We ran r2SCAN meta-GGA on an O atom (bonded to 3 In and 1 Ga; to 2 In and 2 Ga without the defect; 2.36 Å from the defect) at an O vacancy (charge +2; the missing O was bonded to 3 In; nearest metals In at 2.3 Å, In at 2.5 Å, In at 2.8 Å, In at 3.0 Å and In at 3.1 Å) in amorphous In-Ga-Zn oxide (In:Ga:Zn = 4:1:1) (remark: such values missed their lab check; a learned potential made the glass) and found that its ¹⁷O C_Q is 3.34 MHz and its asymmetry ηQ of the quadrupole coupling tensor is 0.74. When an O atom (bonded to 3 In and 1 Ga at 1.86 to 2.32 Å) in amorphous In-Ga-Zn oxide (In:Ga:Zn = 3:1:1) (defect-free, quenched sample 8) is calculated with LAK on r2SCAN geometries (remark: such values missed their lab check; a learned potential made the glass), the ¹⁷O C_Q is -2.80 MHz. We ran r2SCAN meta-GGA on an O atom (bonded to 2 In and 2 Zn; 3.00 Å from the defect) at an O vacancy holding one H (charge -1; as H on metal; the missing O was bonded to 1 In, 1 Ga and 1 Zn; nearest metals Zn at 1.7 Å, Ga at 1.7 Å, In at 2.3 Å, In at 2.8 Å and Zn at 3.2 Å) in a-In–Ga–Zn–O with cation ratio In:Ga:Zn = 2:1:3 (remark: such values missed their lab check; a learned potential made the glass; it may ionize in a larger cell; metals trap two of the electrons, and in HSE06 such forms are almost never as stable as charge +1) and found that its ¹⁷O C_Q is -3.10 MHz and its asymmetry ηQ of the quadrupole coupling tensor is 0.83. We ran r2SCAN meta-GGA on an O atom (bonded to 2 Ga and 1 Zn; 3.38 Å from the defect) at an O vacancy (charge +2; the missing O was bonded to 1 Ga and 3 Zn; nearest metals Zn at 2.3 Å, Zn at 2.8 Å, Zn at 3.3 Å, Zn at 3.3 Å and Zn at 3.6 Å) in amorphous Ga-Zn-O with Ga:Zn = 1:2 (remark: such values missed their lab check; a learned potential made the glass; includes a lasting rearrangement of the glass) and found that its ¹⁷O C_Q is 4.88 MHz and its asymmetry ηQ of the quadrupole coupling tensor is 0.44. When an O atom (bonded to 1 In and 3 Ga; 3.84 Å from the defect) at an O vacancy (charge +2; the missing O was bonded to 4 In; nearest metals In at 2.1 Å, In at 2.2 Å, In at 2.2 Å, In at 2.2 Å and Ga at 3.4 Å) in amorphous In-Ga-O with In:Ga = 1:1 is calculated with HSE06 on r2SCAN geometries (remark: such values missed their lab check; a learned potential made the glass), the ¹⁷O C_Q is -2.48 MHz. We ran LAK on r2SCAN geometries on an O atom (bonded to 3 In at 2.05 to 2.14 Å) in amorphous In-Ga-O with In:Ga = 2:1 (defect-free, quenched sample 7) (remark: such values missed their lab check; a learned potential made the glass) and found that its ¹⁷O C_Q is 4.33 MHz. When an O atom (bonded to 1 Ga and 3 Zn at 1.88 to 2.11 Å) (the lower in coupling of 2 such) in amorphous Ga-Zn-O with Ga:Zn = 1:1 (defect-free, quenched sample 4) is calculated with LAK on r2SCAN geometries (remark: such values missed their lab check; a learned potential made the glass), the ¹⁷O C_Q is -2.45 MHz. We ran r2SCAN meta-GGA on an O atom (bonded to 4 Zn; 3.48 Å from the defect) at interstitial H (charge +1; as a hydroxyl; nearest metals Zn at 2.2 Å, Zn at 2.5 Å, In at 2.7 Å, In at 2.8 Å and Zn at 2.8 Å) in amorphous In-Zn-O with In:Zn = 1:3 (remark: such values missed their lab check; a learned potential made the glass) and found that its ¹⁷O C_Q is 1.28 MHz and its asymmetry ηQ of the quadrupole coupling tensor is 0.57. We ran HSE06 on r2SCAN geometries on an O atom (bonded to 1 In and 2 Ga; 2.98 Å from the defect) at interstitial H (charge -1; as H on metal; nearest metals Ga at 1.6 Å, Ga at 1.8 Å, Zn at 2.8 Å, Ga at 3.1 Å and In at 3.2 Å) in a-In–Ga–Zn–O with cation ratio In:Ga:Zn = 1:4:1 (remark: such values missed their lab check; a learned potential made the glass; usually not the lowest form at this charge) and found that its ¹⁷O C_Q is 5.38 MHz. When an O atom (bonded to 2 Ga and 1 Zn; 3.34 Å from the defect) at interstitial H (charge -1; as a hydroxyl; nearest metals In at 2.4 Å, Zn at 2.4 Å, In at 2.5 Å, Ga at 2.6 Å and In at 3.1 Å) in amorphous In-Ga-Zn oxide (In:Ga:Zn = 3:2:1) is calculated with LAK on r2SCAN geometries (remark: such values missed their lab check; a learned potential made the glass; metals trap two of the electrons, and in HSE06 such forms are almost never as stable as charge +1), the ¹⁷O C_Q is 4.58 MHz. When an O atom (bonded to 4 Zn; 3.16 Å from the defect) at an O vacancy (charge 0; the missing O was bonded to 4 Zn; nearest metals Zn at 1.6 Å, Zn at 1.7 Å, Zn at 1.8 Å, Zn at 2.0 Å and Zn at 3.4 Å) in amorphous In-Zn-O with In:Zn = 1:5 is calculated with r2SCAN meta-GGA (remark: such values missed their lab check; a learned potential made the glass), the ¹⁷O C_Q is 1.64 MHz and the asymmetry ηQ of the quadrupole coupling tensor is 0.38. When an O atom (bonded to 3 Ga; 3.04 Å from the defect) at an O vacancy (charge 0; the missing O was bonded to 1 In and 3 Ga; nearest metals Ga at 1.6 Å, Ga at 1.7 Å, Ga at 2.3 Å, In at 2.7 Å and Ga at 3.2 Å) in amorphous In-Ga-O with In:Ga = 1:2 is calculated with r2SCAN meta-GGA (remark: such values missed their lab check; a learned potential made the glass), the ¹⁷O C_Q is 5.59 MHz and the asymmetry ηQ of the quadrupole coupling tensor is 0.33. We ran r2SCAN meta-GGA on an O atom (bonded to 3 In and 1 Zn; to 4 In without the defect; 3.25 Å from the defect) at an O vacancy (charge 0; the missing O was bonded to 3 In; nearest metals In at 1.9 Å, In at 2.0 Å, In at 2.5 Å, Zn at 3.0 Å and Zn at 3.1 Å) in amorphous In-Zn-O with In:Zn = 2:1 (remark: such values missed their lab check; a learned potential made the glass) and found that its ¹⁷O C_Q is 2.65 MHz and its asymmetry ηQ of the quadrupole coupling tensor is 0.51. We ran HSE06 on r2SCAN geometries on an O atom (bonded to 3 In and 1 Zn; 2.58 Å from the defect) at an O vacancy with one H 2.5 Å away (charge -1; as H on metal; the missing O was bonded to 3 In; the metals nearest to the vacant site are In at 1.9 Å, In at 2.2 Å, In at 2.4 Å, In at 2.5 Å and Ga at 3.6 Å) in a-In–Ga–Zn–O with cation ratio In:Ga:Zn = 5:1:6 (remark: such values missed their lab check; a learned potential made the glass; it may ionize in a larger cell; metals trap two of the electrons, and in HSE06 such forms are almost never as stable as charge +1; includes a lasting rearrangement of the glass) and found that its ¹⁷O C_Q is 2.36 MHz. When an O atom (bonded to 2 Ga and 1 Zn at 1.84 to 1.95 Å) (the lower in coupling of 2 such) in a-In–Ga–Zn–O with cation ratio In:Ga:Zn = 1:3:6 (defect-free, quenched sample 8) is calculated with LAK on r2SCAN geometries (remark: such values missed their lab check; a learned potential made the glass), the ¹⁷O C_Q is 3.75 MHz. When an O atom (bonded to 3 Ga at 1.83 to 1.94 Å) in amorphous Ga-Zn-O with Ga:Zn = 5:1 (defect-free, quenched sample 5) is calculated with r2SCAN with semicore states (remark: such values missed their lab check; a learned potential made the glass), the ¹⁷O C_Q is 5.05 MHz. When an O atom (bonded to 2 In, 1 Ga and 1 Zn; 2.46 Å from the defect) at an O vacancy with one H 3.0 Å away (charge -1; as H on metal; the missing O was bonded to 1 Ga and 2 Zn; the metals nearest to the vacant site are Ga at 1.6 Å, Zn at 1.7 Å, Zn at 2.0 Å, Zn at 3.0 Å and Zn at 3.2 Å) in a-In–Ga–Zn–O with cation ratio In:Ga:Zn = 5:1:3 is calculated with HSE06 on r2SCAN geometries (remark: such values missed their lab check; a learned potential made the glass; it may ionize in a larger cell; metals trap two of the electrons, and in HSE06 such forms are almost never as stable as charge +1; the sign means little, as η is near 1), the ¹⁷O C_Q is -2.60 MHz. When an O atom (bonded to 1 In and 2 Ga; 2.55 Å from the defect) at interstitial H (charge -1; as H on metal; nearest metals Ga at 1.5 Å, Ga at 2.3 Å, Ga at 2.9 Å, Ga at 3.3 Å and In at 3.4 Å) in amorphous In-Ga oxide (In:Ga = 1:5) is calculated with HSE06 on r2SCAN geometries (remark: such values missed their lab check; a learned potential made the glass; usually not the lowest form at this charge), the ¹⁷O C_Q is 5.08 MHz. When an O atom (bonded to 1 In, 1 Ga and 1 Zn; 2.85 Å from the defect) at an O vacancy (charge +2; the missing O was bonded to 2 In, 1 Ga and 1 Zn; nearest metals In at 2.1 Å, Ga at 2.2 Å, In at 2.3 Å, Zn at 2.6 Å and In at 3.2 Å) in a-In–Ga–Zn–O with cation ratio In:Ga:Zn = 2:3:1 is calculated with HSE06 on r2SCAN geometries (remark: such values missed their lab check; a learned potential made the glass), the ¹⁷O C_Q is 3.39 MHz. We ran LAK on r2SCAN geometries on an O atom (bonded to 3 In; 3.81 Å from the defect) at an O vacancy holding one H (charge +1; as H on metal; the missing O was bonded to 3 In and 1 Zn; nearest metals In at 1.8 Å, In at 2.0 Å, Zn at 2.2 Å, In at 2.4 Å and In at 3.4 Å) in amorphous In-Zn-O with In:Zn = 5:1 (remark: such values missed their lab check; a learned potential made the glass; includes a lasting rearrangement of the glass) and found that its ¹⁷O C_Q is 5.03 MHz. When an O atom (bonded to 1 In, 1 Ga and 1 Zn; 3.61 Å from the defect) at an O vacancy holding one H (charge -1; as H on metal; the missing O was bonded to 1 In and 2 Zn; nearest metals Zn at 1.6 Å, Zn at 1.8 Å, In at 1.8 Å, Zn at 2.8 Å and In at 2.9 Å) in amorphous In-Ga-Zn oxide (In:Ga:Zn = 1:1:4) is calculated with LAK on r2SCAN geometries (remark: such values missed their lab check; a learned potential made the glass; metals trap two of the electrons, and in HSE06 such forms are almost never as stable as charge +1), the ¹⁷O C_Q is 4.34 MHz. When an O atom (bonded to 1 In, 1 Ga and 2 Zn; 2.84 Å from the defect) at an O vacancy with one H 2.6 Å away (charge -1; as H on metal; the missing O was bonded to 2 In and 1 Zn; the metals nearest to the vacant site are In at 1.5 Å, In at 1.9 Å, Zn at 3.3 Å, Zn at 3.4 Å and Zn at 3.5 Å) in amorphous InGaZnO4 of low density (5.53 g/cm³) is calculated with LAK on r2SCAN geometries (remark: such values missed their lab check; a learned potential made the glass; the structure isn't a minimum in HSE06; metals trap two of the electrons, and in HSE06 such forms are almost never as stable as charge +1; the sign means little, as η is near 1), the ¹⁷O C_Q is -2.11 MHz. We ran LAK on r2SCAN geometries on an O atom (bonded to 2 Ga and 1 Zn; 3.96 Å from the defect) at an O vacancy with one H 2.0 Å away (charge -1; as H on metal; the missing O was bonded to 2 Ga and 2 Zn; the metals nearest to the vacant site are Ga at 1.5 Å, Zn at 1.6 Å, Ga at 2.0 Å, Zn at 2.7 Å and Zn at 2.8 Å) in amorphous Ga-Zn-O with Ga:Zn = 2:1 (remark: such values missed their lab check; a learned potential made the glass; metals trap two of the electrons) and found that its ¹⁷O C_Q is 4.87 MHz. When an O atom (bonded to 4 Zn; 3.79 Å from the defect) at an O vacancy (charge +2; the missing O was bonded to 1 Ga and 3 Zn; nearest metals Zn at 2.0 Å, Zn at 2.4 Å, Zn at 2.6 Å, Ga at 2.6 Å and Zn at 3.0 Å) in amorphous Ga-Zn-O with Ga:Zn = 1:5 is calculated with r2SCAN meta-GGA (remark: such values missed their lab check; a learned potential made the glass), the ¹⁷O C_Q is 1.45 MHz and the asymmetry ηQ of the quadrupole coupling tensor is 0.65.